α-cristobalite SiO2(101) with 4.9 single silanols per nm², band of the O-H stretch of weakly hydrogen-bonded OH bonded to Si (one mode per cell) at the reacting site before the step Y-O-H* + HfCl4 → Y-O-HfCl3* + HCl (earlier: YCp3 binds at O-H and loses Cp as CpH, then H2O replaces the grafted group's Cp with OH, releasing CpH (twice)), 1.6 nm² cell
functional: r2SCAN+rVV10
remark: one OH had gained or lost an atom beforehand, which the equation doesn't show; noisy force constants
k∥ (Cartesian, interatomic, along the bond): 46.8 eV/Å²